DFT results

r2SCAN+D3(BJ)-ATM run on orthorhombic Sr₂OTe (space group #63) finished: formation energy from the elements = -2.46 eV per atom
SevenNet-0 (machine-learned potential) run on rhombohedral Cr₂GaC (space group #166) finished: formation energy from the elements = -0.25 eV per atom
DFT (PBEsol) run on orthorhombic Ca₂AuN (space group #63) finished: formation energy from the elements = -0.85 eV per atom
optB88-vdW run on orthorhombic Cd₄HgSeTe₄ (space group #44) (remark: doubtful: it includes the strain energy of another functional's geometry) finished: formation energy from the elements = -0.37 eV per atom
DFT-LDA run on tetragonal Ti₂V₂Ir (space group #139) (remark: doubtful: it includes the strain energy of another functional's geometry) finished: formation energy from the elements = -0.44 eV per atom
r2SCAN-L run on rhombohedral Sr₂SnPbH₁₂ (space group #148) finished: formation energy from the elements = 0.03 eV per atom
PET-OMat-S (machine-learned potential) run on Nb3AsP2 (space group Fdd2) finished: formation energy from the elements = -0.87 eV per atom
r2SCAN meta-GGA run on tetragonal Sn₃SiO₈ (space group #115) finished: formation energy from the elements = -1.74 eV per atom